According to RPBE//r2SCAN+rVV10, the reaction SiHCl3(g) → SiHCl2* + Cl* (dissociative adsorption) at the two atoms of one dimer (bare Ge and bare Ge) on H-passivated Ge$_{0.875}$Sn$_{0.125}$(001)-2×1, except at the reaction site, pseudomorphic to Ge with −1.9% in-plane strain (surface supercell of 2.56 nm²) (remark: r2SCAN+rVV10 missed its lab check on barriers; a barrierless path may exist; one random arrangement of the alloy) has an E$_a$ (relative to the adsorbed state) of 0.59 eV, a saddle-point energy relative to the separated reactants of 0.77 eV, a reverse barrier height E$_b$,rev of 1.36 eV and an energetic span of the reaction path (largest rise from any state to a later one) of 0.77 eV.